Computed values

Crystal; Space group; Case; Theory; Remark; Surface energy [J/m2]
(100)-oriented Pt5Ag4 surface; I4/mmm, tetragonal; 8.5 Å film; HISS; doubtful: it includes the strain energy of another functional's geometry; 1.7
(11-20)-oriented YGa3Al2 surface; P-3m1, trigonal; 11.3 Å film; r2SCAN+SOC; doubtful: it includes the strain energy of another functional's geometry; 1.0
Ba2ScO4; I4/mmm; (001) surface, 19.8 Å film; OFR2; doubtful: it includes the strain energy of another functional's geometry; 0.6
(11-20)-oriented Cd2Zn3STe4 surface; R3m, rhombohedral; 6.5 Å film; r2SCAN meta-GGA; -; 0.2
(0001)-oriented Co4Ni3 surface; P6_3/m, hexagonal; 9.9 Å film; r2SCAN meta-GGA; -; 2.2
Y3RhPd2InSn2; Amm2; (010) surface, 19.9 Å film; vdW-DF-cx; doubtful: it includes the strain energy of another functional's geometry; 1.6
(010)-oriented NaO surface; Immm, orthorhombic; 4.8 Å film; CHGNet 0.3.0 (machine-learned potential); -; 0.3
(110)-oriented CrGeO4 surface; I4_1md, tetragonal; 4.4 Å film; CHGNet 0.3.0 (machine-learned potential); -; 0.7
(11-20)-oriented Ru2NiCu5 surface; P3m1, trigonal; 6.4 Å film; vdW-DF2; doubtful: it includes the strain energy of another functional's geometry; 1.5
Ag2PO4; Fddd; (001) surface, 11.8 Å film; r2SCAN meta-GGA; -; 0.6
(001)-oriented CdAs2 surface; P4_12_12, tetragonal; 5.1 Å film; PET-OMAD-S (machine-learned potential); -; 0.3
(110)-oriented SrCa2Zn3 surface; P4/mmm, tetragonal; 10.4 Å film; r2SCAN meta-GGA; -; 0.7
(11-20)-oriented In4GaAsSb4 surface; R3m, rhombohedral; 6.7 Å film; PET-OMAD-S (machine-learned potential); -; 0.4
(10-10)-oriented Y3AsS2 surface; P-3m1, trigonal; 10.2 Å film; vdW-DF2; doubtful: it includes the strain energy of another functional's geometry; 1.1
Rb2CuTaSe4; Fddd; (010) surface, 10.4 Å film; PET-OMat-S+D3(BJ) (machine-learned potential); -; 0.4
AgIn2SbTe2; Cmc21; (110) surface, 13.7 Å film; GGA-PBEsol; -; 0.3
(111)-oriented VW surface; Fd-3m, cubic; 14.1 Å film; MACE-MPA-0 (machine-learned potential); -; 3.2
MnGaB; Cmmm; (110) surface, 5.5 Å film; HSEsol; doubtful: it includes the strain energy of another functional's geometry; 1.4
(110)-oriented TiPd2Zn3 surface; P4mm, tetragonal; 6.7 Å film; GGA-PBEsol; -; 1.3
(101)-oriented Au2Sn surface; I4/mmm, tetragonal; 10.2 Å film; SOGGA; -; 0.9
(010)-oriented BaMgF4 surface; Cmc2_1, orthorhombic; 21.9 Å film; GGA-PBEsol; -; 0.3
Ca2RhF8; C2/m; (001) surface, 4.2 Å film; r2SCAN+D3(BJ); -; 0.5
(101)-oriented NiCu4 surface; I4/mmm, tetragonal; 7.4 Å film; r2SCAN+rVV10; doubtful: it includes the strain energy of another functional's geometry; 2.3
Mg3IrGa3Ge2; P-62m; (10-10) surface, 11.8 Å film; MACE-MPA-0 (machine-learned potential); -; 0.7
(010)-oriented IrAsTe surface; Pca2_1, orthorhombic; 18.5 Å film; HSE06 hybrid DFT; -; 1.0
(100)-oriented ordered AlP0.8Sb0.2 surface; I-4, tetragonal; 13.3 Å film; SCAN+rVV10; doubtful: it includes the strain energy of another functional's geometry; 1.6
BiInSe3; Pnma; (100) surface, 4.9 Å film; HISS; doubtful: it includes the strain energy of another functional's geometry; 0.2
(100)-oriented AgCuIn2S4 surface; I-42m, tetragonal; 8.5 Å film; PET-OMat-S (machine-learned potential); -; 0.8
(001)-oriented MnIr2Ni6 surface; P-1, triclinic; 5.4 Å film; r2SCAN meta-GGA; not the ground state; 2.5
Sc2TeS; P63/mmc; (11-20) surface, 5.7 Å film; GGA-PBEsol; -; 1.0
La2AgCu; Pmn21; (100) surface, 4.7 Å film; SevenNet-0 (machine-learned potential); -; 0.6
(101)-oriented Ca5Ag surface; P4/mmm, tetragonal; 11.0 Å film; HISS+SOC; doubtful: it includes the strain energy of another functional's geometry; 0.6